First-principles data

* Al3V (I4/mmm, No. 139), vanadium-on-Al antisite defect, Al 2b site, D0_22 structure: RPBE (remark: it's magnetic in only some functionals) V defect site moment along the supercell's total magnetic moment 0.00 Bohr magnetons
* CoSi (P213, No. 198), vanadium incorporated on the Co sublattice: PBEsol (remark: it's magnetic in only some functionals) V defect site moment along the supercell's total magnetic moment 0.00 Bohr magnetons
* Al (Fm-3m), V on Al's site: PBEsol (remark: it's magnetic in only some functionals) V defect site moment along the supercell's total magnetic moment 0.00 Bohr magnetons
* Au (Fm-3m, No. 225), substitutional vanadium: RPBE V defect site moment along the supercell's total magnetic moment 2.50 Bohr magnetons
* CuAl2 (I4/mcm, No. 140), vanadium incorporated on the Al sublattice: RPBE (remark: it's magnetic in only some functionals) V defect site moment along the supercell's total magnetic moment 1.90 Bohr magnetons